First-principles data

1. romarchite (SnO), K on the Sn site adjacent to Y on the Sn site, charge 0, atom: Y with 4 O at 2.15 to 2.25 Å, part of the defect: r²SCAN ΔSCF (remark: such values missed their lab check, which had only other elements; less sure, as charge may have moved towards the hole) core-level Y 3d binding-energy shift (relative to Y on Sn's site at charge +1) -0.42 eV, final-state (screening) part of the Y 3d shift (relative to Y on Sn's site at charge +1) 0.07 eV
2. beta-Si3N4 [P63/m], C on Si's site, net spin 1 μB at charge +1 and 0 μB at charge 0: hybrid DFT (HSE06) (remark: one vibration describes it poorly; such values missed their lab check) effective phonon energy (charge +1, along the +1/0 configuration coordinate) 40 meV, Huang Rhys factor (charge 0, from the geometry of charge +1) 22, effective phonon energy (charge 0, along the +1/0 configuration coordinate) 73 meV, emission width at 0 K (electron capture at charge +1) 0.44 eV
3. Si0.5Ge0.5(100) in which the dimer Si carries OH and the dimer Ge carries H, alternating sides along the row, band of the antisymmetric C-H stretch of CH3 bonded to N (the higher in wavenumber of 2 such; 3 modes per cell) at the reacting site after the step O-H* + Hf(NMe2)4 → O-Hf(NMe2)3* + HNMe2, 1.2 nm² per periodic cell: rev-vdW-DF2 (remark: not checked against measurements; one random arrangement of the alloy; the product may have lower forms) infrared intensity (per cell, field normal to the surface) 6.1 km/mol
4. Si40C44H60 model of a-SiC:H at 42 at% H, reaction Si-H + H2S → Si-SH + H2 of one molecule with one Si-H bond, a single 1.49 Å bond taken as typical, Si under attack has 2 Si–H and 2 Si–C bonds, leaving H is bonded to 1 Si: rev-vdW-DF2 on r²SCAN+rVV10 geometries (remark: barely checked against measurements; the glass is a bond-switching model; probably about 0.2 eV too low, to judge by coupled cluster on molecules) transition-state energy (relative to the free gas and the empty glass) 2.32 eV, activation barrier (from the molecule's lowest state beside the bond) 1.99 eV
5. amorphous In-Zn oxide (In:Zn = 5:1), In atom (neighbours O at 2.10, 2.15, 2.16 and 2.23 Å; H at 1.86 Å; nearest metal Zn at 3.10 Å; 1.86 Å from the defect) at an O vacancy holding one H (charge 0; as H on metal; the missing O was bonded to 3 In; nearest metals In at 2.1 Å, In at 2.1 Å, In at 2.2 Å, In at 3.1 Å and Zn at 3.5 Å): HSE06 on r²SCAN geometries (remark: not checked against measurements; a learned potential made the glass; the structure isn't a minimum in HSE06; it may ionize in a larger cell; this method's Ga and In couplings were 30 to 70% too small in two measured radicals; the isotropic part lacks core polarization; this form is never the stable one in HSE06) isotropic ¹¹⁵In hyperfine coupling 236 MHz, principal ¹¹⁵In hyperfine value (smallest in size) 224 MHz, principal ¹¹⁵In hyperfine value (middle in size) 225 MHz, principal ¹¹⁵In hyperfine value (largest in size) 258 MHz
6. TaN [Fm-3m], free-standing 1.76 nm thick (100) film, 8-atomic-layer-thick film: PBEsol on rescaled r²SCAN geometries (remark: this method missed its lab check on elements' work functions) work function 3.24 eV
7. BN [F-43m], Mn on the B site, spin-polarized, total moment 1 μB at charge state +1 and 2 μB at charge state 0, not the lowest-energy structure but a metastable one at charge state 0: HISS (remark: a lower electronic state was found; this method missed its lab check) transition level above valence band (+1/0) 2.43 eV, transition level below conduction band (+1/0) 4.22 eV
8. amorphous InGaZnO4 with 6.9 OH per nm², band of the symmetric Si-O stretch of O bonded to Ga and Si (mixed with the Ga-O stretch of O bonded to Ga and Si; one mode per cell) at the reacting site after the step O-H* + O-SiH2(NHtBu)* → (O)2SiH2* + tBuNH2 (earlier: SiH2(NHtBu)2 binds at O-H and loses NHtBu as tBuNH2), 1.2 nm² cell: r²SCAN+rVV10 (remark: not checked against measurements; one small patch, and a learned potential made the glass; the product may have lower forms) infrared intensity (per cell, field normal to the surface) 58 km/mol
9. the gas-phase dissociative ionization e⁻ + ScPhCl2 → ScPhCl⁺ + Cl + 2 e⁻: r²SCAN-D4//ωB97X-D3(BJ) (remark: not checked against measurements) thermochemical threshold energy at 0 K 11.32 eV
10. hydrogen-covered germanium (001) 2×1 surface, reaction SiH2Cl2(g) + H* → SiH2Cl* + HCl(g) (exchange with a surface group; the molecule's Si atom gives one of its own H atoms to the leaving group, and takes the surface's) at a surface Sn atom next to Ge, in-plane supercell area 2.56 nm²: ωB97M-V//r²SCAN+rVV10 with a CCSD(T) cluster correction (remark: not checked against measurements) activation barrier (from the adsorbed state) 1.86 eV, transition-state energy (relative to the separated reactants) 1.52 eV, reverse barrier (from an intermediate) 1.68 eV, overall barrier (largest rise from any state to a later one, desorption included) 1.86 eV
11. monoclinic HfO2 [P21/c], Hg on Hf's site, charge -3, spin 1/2, about C1 symmetry, nucleus: O with 3 Hf at 2.07 to 2.16 Å, 2.64 Å from the atom with the most spin: hybrid DFT (HSE06) (remark: this charge is never the stable one) isotropic ¹⁷O hyperfine coupling a -47.2 MHz, axial ¹⁷O hyperfine coupling b (A∥ = a + 2b) -4.83 MHz, quadrupole coupling eQVzz/h of ¹⁷O 0.63 MHz, field-gradient asymmetry η 0.83, net spin on the atom (in its Voronoi cell) 0.051 electrons, net s spin on the atom (in its PAW sphere) 0.005 electrons
12. In-Ga-Zn oxide (amorphous, 4:1:1 metal atomic ratio), Ga atom (bonded to 5 O; 3.99 Å from the defect) at an O vacancy holding one H (charge +1; as H on metal; the missing O was bonded to 3 In; nearest metals In at 2.1 Å, In at 2.2 Å, In at 2.9 Å, In at 3.7 Å and In at 3.7 Å): DFT (r2SCAN) (remark: not checked against measurements; a learned potential made the glass; without the cell's charged background, about 0.2 eV higher per unit of positive charge; with the core hole its sign may differ) initial-state Ga 1s binding-energy shift (relative to its element's mean in the defect-free film) 0.01 eV, initial-state Ga 1s binding-energy shift (relative to the same atom without the defect) 0.02 eV
13. Ni3Si [Pm-3m], Cd migration by the vacancy mechanism, on Ni's site, paired with a vacancy of Ni, rich limits set by the pure elements or spontaneous vacancies, ignoring other compounds: DFT (r2SCAN) (remark: this method missed its lab check; an upper bound; diffusion in real samples may be far faster) activation energy of diffusion with equilibrium vacancies (Ni-rich) 2.40 eV, activation energy of diffusion with equilibrium vacancies (Si-rich) 1.82 eV
14. amorphous In-Zn mixed oxide with a molar In-to-Zn ratio of 1:5, O atom (neighbours Zn at 1.89 Å (which has 4 O), Zn at 1.95 Å (4 O), Zn at 1.97 Å (4 O), Zn at 2.07 Å (4 O); 3.86 Å from the defect) at an O vacancy (charge 0; the missing O was bonded to 2 In and 2 Zn; nearest metals In at 1.5 Å, Zn at 2.0 Å, In at 2.5 Å, Zn at 2.5 Å and Zn at 3.3 Å), broadening of 1 eV, energy axis shifted so the ZnO peak matches experiment: LAK with a full core hole on r²SCAN geometries (remark: not checked against measurements; a learned potential made the glass; includes a lasting rearrangement of the glass) peak cross-section of the O K-edge absorption (1st of 2 peaks) 0.97 Mb, peak cross-section of the O K-edge absorption (2nd of 2 peaks) 0.47 Mb
15. freestanding Hf0.5Zr0.5O2 membrane with (001) faces and 6 cation layers, derived from the polar oIII polymorph (Pca2_1), polar axis c, Hf and Zr in alternate planes, with 1 × (O added as a peroxide) on each face per 26 Å² cell, faces named by its polarization as cut: r²SCAN on r²SCAN+rVV10 geometries (remark: not checked against measurements; the film left that phase as it relaxed, and what it became depends on the search; rough, as the bare film leaves this phase) energy change from the bare film (per O added as a peroxide, taking up O2, negative if favorable) 0.141 eV
16. the reaction CH3CH2I* → C2H5* + I* on Ru(0001) precovered with 2.9 CH2CHCH2 per nm², 1.02 nm² cell: harmonic transition-state theory on r²SCAN+rVV10//rev-vdW-DF2 (remark: the same calculation in rev-vdW-DF2 missed its lab check on clean surfaces' barriers; the program warned about an electronic state) log10 of the forward rate constant in s⁻¹ (200 °C) 12.6, log10 of the forward rate constant in s⁻¹ (300 °C) 12.7, log10 of the forward rate constant in s⁻¹ (400 °C) 12.8, log10 of the backward rate constant in s⁻¹ (300 °C, per site at unit coverages) -3.3
17. conversion of one W(CH3)6(g) with 6 H2O2(g) to W(s), releasing 6 CO2(g) and 15 H2(g): RPBE//rev-vdW-DF2 (remark: this method missed its lab check, putting depositions too far uphill) electronic reaction energy -16.64 eV, reaction free energy with each gas at 1 bar (200 °C) -26.92 eV, reaction free energy with each gas at 1 bar (300 °C) -28.52 eV, reaction free energy with each gas at 1 bar (400 °C) -30.13 eV
18. Cu3Au [Pm-3m], cleavage on the (100) plane, L12 structure, cut between atomic planes 1.87 Å apart, with Cu outermost on one side and Cu and Au on the other: DFT (r2SCAN) density of broken bonds 57.4 per nm², longitudinal elastic stiffness along the plane's normal 207 GPa
19. amorphous Ga-Zn mixed oxide with a molar Ga-to-Zn ratio of 5:1, Ga atom (with a share of the trapped electrons; neighbours O at 1.85, 1.89 and 1.92 Å; nearest metal Ga at 2.49 Å; 1.52 Å from the defect) at an O vacancy (charge 0; the missing O was bonded to 3 Ga; nearest metals Ga at 1.5 Å, Ga at 1.5 Å, Ga at 2.0 Å, Ga at 3.2 Å and Zn at 3.3 Å): r²SCAN ΔSCF (remark: not checked against measurements; a learned potential made the glass) core-level Ga 2p binding-energy shift (relative to its element's mean in the defect-free film) -0.72 eV
20. (101) face of α-cristobalite (SiO2) bearing 4.9 single silanols (≡Si–OH) per square nanometre, reaction O-GeH3* + H2O → O-GeH2(OH)* + H2 (co-reactant's ligand exchange; following O-H* + Ge2H6 → O-GeH3* + GeH4; the grafted Ge is bonded to one O of the surface; GeH3 = germyl), A_cell = 1.63 nm²: transition-state theory on HSE06-D3(BJ)//r²SCAN+rVV10 (remark: r2SCAN+rVV10 missed its lab check on barriers) log10 of the rate of crossing the barrier in s⁻¹ (from the gas at 1 Torr, per free site, 100 °C) -15.2, log10 of the rate of crossing the barrier in s⁻¹ (from the gas at 1 Torr, per free site, 200 °C) -12.1, log10 of the rate of crossing the barrier in s⁻¹ (from the gas at 1 Torr, per free site, 300 °C) -10.0, log10 of the rate of crossing the barrier in s⁻¹ (from the gas at 1 Torr, per free site, 400 °C) -8.6, log10 of the rate constant of crossing the barrier in s⁻¹ (from the adsorbed state, 100 °C) -13.1, log10 of the rate constant of crossing the barrier in s⁻¹ (from the adsorbed state, 200 °C) -8.2
21. free-standing 1H-MoS2 monolayer with one top-face S monovacancy and a single F atom on the sheet: HSE06-D3(BJ) on r²SCAN+rVV10 geometries (remark: barely checked against measurements) binding energy (at its deepest site, against the free atom, positive if bound) 4.27 eV, energy relative to ½ F2 (at its deepest site) -3.52 eV, energy relative to an adatom on the pristine sheet (at its deepest site) -3.14 eV
22. gas-phase reaction Al(SiCl3)Cl2 → AlCl2 + SiCl3: a collision-limit estimate on r²SCAN-D4//PBE0-D3(BJ) (remark: not checked against measurements) log10 of an upper bound on the high-pressure rate constant in s⁻¹ (200 °C) -10.2, log10 of an upper bound on the high-pressure rate constant in s⁻¹ (300 °C) -5.1, log10 of an upper bound on the high-pressure rate constant in s⁻¹ (400 °C) -1.5
23. diamond cubic Si, substitutional B dopant adjacent to the Si self-interstitial, μ_tot(q = +1) = 0 μB, μ_tot(q = 0) = 1 μB: HISS (remark: one charge is never the lowest (negative U); from an extrapolated curve; such values missed their lab check) relaxation energy (charge 0, from the geometry of charge +1) 0.84 eV, Huang Rhys factor (charge 0, from the geometry of charge +1) 36
24. Ga vacancy near the interface of coherently strained Al0.25Ga0.75N on GaN(0001), 1.6 Å into Al0.25Ga0.75N off interface 1, where GaN presents its Ga face (0001) to Al0.25Ga0.75N, 4×N coordination: hybrid DFT (HSE06) (remark: one site in one model; one charge is only metastable; the defect moves or rebonds away from this site; this method missed its lab check) vertical level above valence band of GaN (charge +4 to +3) 0.71 eV, relaxation energy after the vertical transition (charge +4 to +3) 0.72 eV, mass-weighted displacement ΔQ between the charge states (+4/+3) 1.9 amu^½ Å
25. (0001)-oriented wurtzite-type ZnO between Mo-terminated MoN(0001) electrodes at zero bias, 8 cation planes thick, NiAs-type MoN strained to fit the film, single domain: PBEsol on r²SCAN+rVV10 geometries (remark: the same calculation in HSE06 missed its lab check; an interface reacted; a band edge is near the Fermi level in r2SCAN+rVV10, so carriers may spill into the film) electron barrier (interface that the polarization points away from) -0.90 eV, electron barrier (interface that the polarization points toward) -1.16 eV, hole barrier (interface that the polarization points away from) 1.61 eV, hole barrier (interface that the polarization points toward) 1.86 eV
26. Rh [Fm-3m], cleavage through a sheet of Co on Rh sites in the (111) plane, Γ_Co = 4.0 nm⁻² (1 per 4 primitive 2D cells), cell charge q = 0, cleaved between atomic planes spaced by 2.19 Å: PBEsol on rescaled r²SCAN geometries (remark: not checked against measurements) relaxed work of separation (both faces together) 4.90 J/m²
27. rock salt Al0.75Sc0.25N with Be on 8.33% of the cation sites and O on 8.33% of the anion sites, stress-free, one quasi-random Al32Sc12Be4N44O4 cell: r²SCAN+rVV10 volume per cation site 18.07 Å³
28. reaction of the HF2⁻ anion with SnF3–OSn(OH)3 (model compound for SnO2) that cleaves the Sn–O linkage in water, alternative path (not the lowest found) with the incoming ligand adding to the metal first, 3 extra explicit waters, 1 M etchant: r²SCAN-D4/SMD//B3LYP-D4 (remark: this method missed its lab check; the metal has fewer neighbors than in many solids, so may react far more easily than its film; the metal may hold too few waters; ωB97M-V's barriers on metals are below measured ones; forms with a further bridge, which can be much lower, were left out) Gibbs energy barrier at 25 °C (largest rise from the reactants or any minimum reached first) 80.2 kJ/mol
29. amorphous In-Ga mixed oxide with a molar In-to-Ga ratio of 1:2, O atom (bonded to 1 In and 2 Ga; 3.64 Å from the defect) at interstitial H (charge -1; as a hydroxyl; nearest metals Ga at 2.5 Å, Ga at 2.5 Å, Ga at 2.5 Å, Ga at 2.6 Å and In at 2.8 Å): DFT (r2SCAN) (remark: such values missed their lab check; a learned potential made the glass; metals trap two of the electrons, and in HSE06 such forms are almost never as stable as charge +1; includes a lasting rearrangement of the glass) quadrupole coupling C_Q of ¹⁷O 4.26 MHz, field-gradient asymmetry η 0.53
30. polar orthorhombic (Pca21) HfO2 with Ca on 3.12% of the cation sites, compensating vacancies on 1.56% of the O sites and uncompensated vacancies on 3.12% of the O sites, stress-free, one quasi-random Hf31CaO61 cell: hybrid DFT (HSE06) (remark: not checked against measurements) lattice constant a 5.248 Å, lattice constant b 5.032 Å, lattice constant c 5.068 Å
31. the third transition state in the aqueous oxidation of the Si-H bond of SiF3-H by H2O2 with NH3, 3 further explicit waters, etchant at 1 mol/L, its parts already together, multistep oxidation; at this point: H-O forms, Si-H breaks, O-O breaks and H transfer: ωB97M-V/SMD//B3LYP-D4 (remark: probably too high, as this functional overestimates saddles with a long O-O bond) Si-H Wiberg bond order (bond to the leaving group) 0.49, intrinsic atomic orbital charge on the central Si 1.81 e, intrinsic atomic orbital charge on the leaving H -0.16 e
32. free-standing rutile (P42/mnm) GeO2(110) slab with 4 cation layers, 2×1 cell, on both faces each of 1 O replaced by 2 F, 36 Å² cell: r²SCAN+rVV10 (remark: not checked against measurements) change from the bulk in the spacing between cation layers 1 and 2 (counted from the surface, mean of both faces) 0.7 %, change from the bulk in the spacing between cation layers 2 and 3 (counted from the surface, mean of both faces) 0.1 %